At the ωB97X-D3(BJ) level, the product complex for the gas-phase ligand-exchange reaction TaI$_{5}$ + GeH$_{4}$ → TaHI$_{4}$ + GeH$_{3}$I (calculated as a singlet) shows a germanium–iodine distance for the bond that the reaction forms of 2.51 Å and a Ge-I Mayer bond order (bond formed by the reaction) of 0.93.